Formula, Symmetry, Case, Theory, Remark, Result
Mn at the [0001]-tilt Σ7 (21-30) symmetric grain boundary in hcp Ru, -, "substituting for Ru, 1.64 solute atoms per nm²", PBEsol, -, local magnetic moment on the Mn solute 3.40 μB
ordered Hf0.5Zr0.5O2, "P21, monoclinic", "Ta at an interstitial site (Ta(i)), an ordered alloy", r2SCAN, this charge state isn't settled, "d_min(Ta–O), q = +5 1.90 Å; d_min(Ta–O), q = +4 1.92 Å; d_min(Ta–O), q = +1 2.09 Å"
amorphous InGaZnO4, -, "O atom (bonded to 1 In, 2 Ga and 1 Zn; 3.54 Å from the defect) at interstitial H (charge +1; as a hydroxyl; nearest metals Ga at 2.3 Å, Ga at 2.4 Å, Zn at 2.6 Å, Zn at 2.6 Å and Ga at 2.9 Å)", r2SCAN, "not checked against measurements; a learned potential made the glass; without the cell's charged background, about 0.2 eV higher per unit of positive charge; with the core hole its sign may differ", initial-state ΔBE(O 1s) vs. the O mean in the defect-free film 0.49 eV; initial-state chemical shift of the O 1s XPS binding energy from the same atom's defect-free value 0.13 eV
Si dangling bond with two C back-bonds and one N back-bond near the nitridated SiO2/4H-SiC(11-20) interface, -, "0.6 Å into the 4H-SiC from interface 1, total charge 0, reaction: Si-H + H2O → Si-OH + H2", RPBE, one path at one site in one model; not checked against measurements, relative energy of the initial configuration (zero: neutral passivated defect alone + gaseous H2O) 1.16 eV; transition-state energy relative to the isolated neutral passivated site and gas-phase H2O 2.08 eV; relative energy of the final state (zero = neutral passivated site alone + H2O gas) 0.70 eV
B-Ta2O5, C2/c, Pb on Ta's site, HSE06, -, "d_min(Pb–O), q = -3 2.22 Å; displacement of Pb from the lattice site in charge state -3 0.19 Å"
gaseous RhI4⁺, -, "rearranged, cation of: rhodium tetraiodide", ωB97M-V//ωB97X-D3(BJ), a ground state's spin is unsure, multiplicity of the electronic ground state 3
w-aluminum nitride, -, "pair made of a Ge-on-Al substitution and H at an interstitial site (Ge(Al)–H(i)), in its lowest form at each charge", DD-r²SCAN, the pair may not be bound; not checked against measurements, "relaxation volume in charge state -2 with the Fermi level at the valence band maximum 13.6 Å³; V_rel (q = -2, EF = CBM) -0.4 Å³; gradient of formation energy against tensile biaxial strain, (001) plane, charge -2, p-type limit (EF at VBM) -343 meV/%; minimum ∂E_form/∂ε over orientations, uniaxial tension along [100] with lateral relaxation, charge state -2, Fermi level at Ev -128 meV/%; max ∂E_form/∂ε for [100] uniaxial stress, tension positive, maximum taken over orientations, charge state q = -2, εF = VBM -110 meV/%"
iron–xenon neutral-atom pair in isolation, -, "lowest electronic state found, relative to the separate atoms", scalar-relativistic Hartree-Fock, not checked against measurements, potential energy of interaction with the atoms 0.3 Å apart 8693.3 eV; potential energy of interaction with the atoms 0.35 Å apart 5878.2 eV; potential energy of interaction with the atoms 0.4 Å apart 4127.4 eV; potential energy of interaction with the atoms 0.45 Å apart 2962.0 eV; potential energy of interaction with the atoms 0.5 Å apart 2121.3 eV; potential energy of interaction with the atoms 0.6 Å apart 1145.8 eV